Computed values

DFT-HSE06 run on ZrTi3N4 (I4/mmm), (100) surface, 8.6 Å film (remark: doubtful: it includes the strain energy of another functional's geometry) finished: surface energy σ = 1.4 J m-2
N12 run on tetragonal Sr2TaO4 (I4/mmm, no. 139), (100) surface, 10.0 Å thick layer (remark: doubtful: it includes the strain energy of another functional's geometry) finished: surface energy σ = 0.9 J m-2
DFT-PBEsol run on tetragonal LaY2Cu (P4/mmm, no. 123), (110) surface, 4.9 Å thick layer finished: surface energy σ = 0.9 J m-2
MACE-MPA-0 (machine-learned potential) run on tetragonal Ni2GaSi (P4/mmm, no. 123), (110) surface, 5.9 Å thick layer finished: surface energy σ = 1.0 J m-2
PET-OMat-S (machine-learned potential) run on tetragonal MoCoNi2 (I4/mmm, no. 139), (100) surface, 8.7 Å thick layer finished: surface energy σ = 2.7 J m-2
GAM run on PtCu3 (I4/mmm), (100) surface, 3.7 Å film (remark: doubtful: it includes the strain energy of another functional's geometry) finished: surface energy σ = 1.5 J m-2
DFT-HSE06 run on tetragonal Ag4Al (I4/m, no. 87), (110) surface, 9.0 Å thick layer (remark: doubtful: it includes the strain energy of another functional's geometry) finished: surface energy σ = 1.0 J m-2
DFT-r2SCAN run on HT-TiPtGe (Pnma, no. 62), (010) surface, 5.8 Å thick layer finished: surface energy σ = 2.1 J m-2
PET-MAD-S 1.6 (machine-learned potential) run on Ta2Al (I4/mcm), (101) surface, 13.9 Å film finished: surface energy σ = 2.7 J m-2
DFT-r2SCAN run on YHfNi2Al4 (Amm2), (010) surface, 4.1 Å film finished: surface energy σ = 1.9 J m-2
r2SCAN+rVV10 run on Ni2AgIn2 (P-3m1), (11-20) surface, 8.6 Å film (remark: doubtful: it includes the strain energy of another functional's geometry) finished: surface energy σ = 1.3 J m-2
DFT (LDA) run on monoclinic InAl3P4 (Cm, no. 8), (010) surface, 9.8 Å thick layer (remark: doubtful: it includes the strain energy of another functional's geometry) finished: surface energy σ = 0.9 J m-2
DFT-PBEsol run on trigonal Hf2Ni4ZnAl (P-3m1, no. 164), (10-10) surface, 7.0 Å thick layer finished: surface energy σ = 2.6 J m-2
DFT-r2SCAN run on trigonal BaLaPd2P2 (P-3m1, no. 164), (11-20) surface, 6.3 Å thick layer finished: surface energy σ = 1.1 J m-2
DFT-PBEsol run on rhombohedral Sc3S2 (R-3c, no. 167), (0001) surface, 11.7 Å thick layer finished: surface energy σ = 1.3 J m-2
DFT-r2SCAN run on Au2Al (Pnma), (100) surface, 13.6 Å film (remark: doubtful: it includes the strain energy of another functional's geometry) finished: surface energy σ = 1.2 J m-2
SevenNet-l3i5 (machine-learned potential) run on Ta2AlC (R3m), (11-20) surface, 6.1 Å film finished: surface energy σ = 2.2 J m-2
DFT-r2SCAN run on CsVS2 (C2/c), (001) surface, 10.3 Å film finished: surface energy σ = 0.5 J m-2
DFT-r2SCAN run on Pt4NiCu5 (C2/m), (100) surface, 13.0 Å film (remark: doubtful: it includes the strain energy of another functional's geometry) finished: surface energy σ = 1.9 J m-2
r2SCAN+D3(BJ) run on rhombohedral Sc2TeSe (R-3m, no. 166), (10-10) surface, 11.4 Å thick layer (remark: doubtful: it includes the strain energy of another functional's geometry) finished: surface energy σ = 1.1 J m-2
HISS run on monoclinic AuCu2In4 (C2/m, no. 12), (100) surface, 7.1 Å thick layer (remark: doubtful: it includes the strain energy of another functional's geometry) finished: surface energy σ = 0.9 J m-2
DFT-PBEsol run on tetragonal Ta3Ag2 (I4/mmm, no. 139), (110) surface, 4.7 Å thick layer finished: surface energy σ = 2.0 J m-2
DFT-PBEsol run on KOsF6 (R-3), (11-20) surface, 3.8 Å film finished: surface energy σ = 0.1 J m-2
DFT-PBEsol run on HfTi2C2N (P3m1), (11-20) surface, 4.7 Å film finished: surface energy σ = 3.7 J m-2
DFT (LDA) run on monoclinic Pb6S2SeTe3 (C2/m, no. 12), (010) surface, 19.7 Å thick layer (remark: doubtful: it includes the strain energy of another functional's geometry) finished: surface energy σ = 0.5 J m-2
GAM run on tetragonal Ag3CuAl2 (P4mm, no. 99), (110) surface, 6.4 Å thick layer (remark: doubtful: it includes the strain energy of another functional's geometry) finished: surface energy σ = 1.2 J m-2
r2SCAN+D3(BJ) run on RuP3 (P-1), (001) surface, 3.6 Å film finished: surface energy σ = 1.7 J m-2
HISS run on monoclinic Y4CoAg (C2/c, no. 15), (110) surface, 13.5 Å thick layer (remark: doubtful: it includes the strain energy of another functional's geometry) finished: surface energy σ = 0.8 J m-2
DFT (LDA) run on alpha-gallium oxide (R-3c, no. 167), (0001) surface, 6.7 Å thick layer finished: surface energy σ = 1.3 J m-2
DFT-PBEsol run on tetragonal Np2Ni2In (P4/mbm, no. 127), (100) surface, 7.0 Å thick layer (remark: not the ground state) finished: surface energy σ = 1.6 J m-2
MACE-MPA-0 (machine-learned potential) run on cubic barium hexaboride (BaB6) (Pm-3m, no. 221), (110) surface, 15.0 Å thick layer finished: surface energy σ = 1.9 J m-2
DFT-PBEsol run on Cu5P2 (Ibam), (110) surface, 10.2 Å film finished: surface energy σ = 1.1 J m-2